Calculated properties

Ti2AlN (No. 194), added Nb atom, having taken the site of one Al, which it pushed off by DFT-r2SCAN → atomic magnetic moment of niobium 0 Bohr magnetons, trace of the relaxation volume tensor 16.0 Å3, nearest Nb–Al separation 2.69 Å, nearest Nb–Ti separation 2.84 Å